Calculated properties

Q: What does PET-OMat-S (machine-learned potential) give for cubic Mn2AgTe4 (space group Fd-3m, no. 227)?
A: The E_form is -0.20 eV atom⁻¹.

Task: estimate the r2SCAN+D3(BJ) result for PtS2 (space group Pa-3).
Answer: E_form -0.25 eV atom⁻¹
As measured, PtS2 (P-3m1) has a formation enthalpy of -26.4 kcal/mol, or -0.382 eV/atom (298 K).

Task: estimate the PET-OMat-S (machine-learned potential) result for rhombohedral Zr2FeCu3 (space group R-3m, no. 166).
Answer: E_form -0.09 eV atom⁻¹

Task: estimate the DFT-LDA result for B2 NiMn.
Answer: E_form 0.17 eV atom⁻¹

Q: What does PET-OMat-S (machine-learned potential) give for hexagonal Ru2B3 (space group P63/mmc, no. 194)?
A: The E_form is -0.30 eV atom⁻¹.

Q: What does PBE+U give for Na4Tl2Fe3O6 (space group C2/c)?
A: The E_form is -1.26 eV atom⁻¹.

Task: estimate the rev-vdW-DF2 result for SbVAs2F2 (space group P-6m2).
Answer: E_form -0.69 eV atom⁻¹

Q: What does PET-MAD-S 1.6 (machine-learned potential) give for trigonal InGa5As6 (space group P31m, no. 157)?
A: The E_form is -0.41 eV atom⁻¹.

Task: estimate the GGA-PBEsol result for cubic LuYOsAg (space group F-43m, no. 216) (remark: doubtful).
Answer: E_form -0.31 eV atom⁻¹

Task: estimate the GGA-PBE result for cubic inverse perovskite Ca3GeO (remark: doubtful: it includes the strain energy of another functional's geometry).
Answer: E_form -1.53 eV atom⁻¹

Task: estimate the r2SCAN+rVV10 result for BaCuO2 (space group Cmcm) (remark: doubtful: it includes the strain energy of another functional's geometry).
Answer: E_form -1.93 eV atom⁻¹

Task: estimate the SevenNet-l3i5 (machine-learned potential) result for Cr3TlTe3 (space group P63/m).
Answer: E_form -0.10 eV atom⁻¹

Task: estimate the GGA-PBE result for tetragonal PbSrNb2O6 (space group P4/mmm, no. 123).
Answer: E_form -2.44 eV atom⁻¹

Task: estimate the GGA-PBE result for orthorhombic PbSi2Ge3 (space group C2221, no. 20).
Answer: E_form 0.15 eV atom⁻¹

Task: estimate the GGA-PBE result for cubic LiOsSn2O6 (space group Fm-3m, no. 225).
Answer: E_form -1.13 eV atom⁻¹

Q: What does GGA-PBE give for orthorhombic ZrNbN2 (space group Imma, no. 74)?
A: The E_form is -1.33 eV atom⁻¹.

Q: What does GGA-PBE give for a 2D sheet of ordered MoSe1.5S0.5?
A: The E_form is -0.73 eV atom⁻¹.

Task: estimate the r2SCAN+D3(BJ) result for monoclinic In2CuSn (space group C2/m, no. 12) (remark: doubtful: it includes the strain energy of another functional's geometry).
Answer: E_form 0.15 eV atom⁻¹

Task: estimate the MACE-MPA-0 (machine-learned potential) result for tetragonal Co2FeZn (space group P4/mmm, no. 123).
Answer: E_form -0.05 eV atom⁻¹

Task: estimate the PBE+D3(BJ) result for hexagonal ordered Al0.125In0.875P (space group P-6m2, no. 187).
Answer: E_form 0.28 eV atom⁻¹

Task: estimate the r²SCAN result for tetragonal ScSbO4 (space group I41/amd, no. 141) (remark: doubtful: it includes the strain energy of another functional's geometry).
Answer: E_form -2.33 eV atom⁻¹

Q: What does MACE-MPA-0 (machine-learned potential) give for cubic La2ScGaO6 (space group Fm-3m, no. 225)?
A: The E_form is -3.15 eV atom⁻¹.

Q: What does MACE-MPA-0 (machine-learned potential) give for tetragonal PbSn4 (space group I-4m2, no. 119)?
A: The E_form is 0.08 eV atom⁻¹.

Q: What does MACE-MPA-0 (machine-learned potential) give for rhombohedral KNaO8I2 (space group R-3m, no. 166)?
A: The E_form is -0.85 eV atom⁻¹.

Q: What does PET-MAD-S 1.6 (machine-learned potential) give for orthorhombic HfTiW2Mo2 (space group Imm2, no. 44)?
A: The E_form is -0.08 eV atom⁻¹.

Q: What does DFT-LDA give for orthorhombic BaSrZr2O6 (space group Amm2, no. 38) (remark: doubtful: it includes the strain energy of another functional's geometry)?
A: The E_form is -3.65 eV atom⁻¹.

Task: estimate the DFT-LDA result for rhombohedral ordered Si3.5Ge1.5C2 (space group R3m, no. 160).
Answer: E_form 0.20 eV atom⁻¹

Task: estimate the PET-OMat-S (machine-learned potential) result for orthorhombic CoP4 (space group Immm, no. 71) (remark: doubtful: it includes the strain energy of another functional's geometry).
Answer: E_form 0.08 eV atom⁻¹

Task: estimate the PBE+D3(BJ) result for trigonal MoSnS3Se (space group P3m1, no. 156).
Answer: E_form -0.49 eV atom⁻¹

Q: What does r²SCAN give for trigonal ordered MoS1.5Se0.5 (space group P3m1, no. 156) (remark: doubtful: it includes the strain energy of another functional's geometry)?
A: The E_form is -0.92 eV atom⁻¹.

Q: What does optB86b-vdW give for Al3N2P (space group P3m1) (remark: doubtful: it includes the strain energy of another functional's geometry)?
A: The E_form is -1.00 eV atom⁻¹.

Task: estimate the GGA-PBEsol result for hexagonal Mg4AsBr5 (space group P-62m, no. 189).
Answer: E_form -1.27 eV atom⁻¹